Q: What does r2SCAN+rVV10 give for a parallel bilayer of GaSe sliding from AbbA BccB to AbbA CaaC stacking (at +2% biaxial strain, sites lettered from the bottom, anions in capitals) (remark: not checked against measurements)?
A: The 2D elastic coefficient C11 for an individual layer is 73.5 N/m and the 2D elastic coefficient C12 for an individual layer is 13.9 N/m.